Calculated properties

1. O diffusion along the coincidence interface of Cu(111) with Ta-terminated trigonal Ta2N(0001), coincidence-site match of 13:9 surface cells, θ = 13.9°, Ta₂N strain -1.2%, -1.2%: PBEsol (remark: the same calculation in r2SCAN missed its lab check; an idealized interface) segregation energy relative to the most stable site in bulk Cu (negative = favourable) -2.50 eV
2. Zn at the Σ11 (332) symmetric tilt boundary about [11̄0] in fcc Cu, number of solute atoms per unit GB area = 0.83 nm⁻²: RPBE (remark: the same calculation in r2SCAN missed its lab check) E_seg at the most stable site (reference: most stable site in bulk Cu, negative = bound) -0.12 eV
3. Cl diffusion along the coincidence interface of Cu(111) with Ta-terminated rock-salt TaN(111), coincidence-site match of 13:9 surface cells, θ = 13.9°, TaN strain -2.3%, -2.3%: PBEsol (remark: the same calculation in r2SCAN missed its lab check; an idealized interface) segregation energy relative to the most stable site in bulk Cu (negative = favourable) -0.97 eV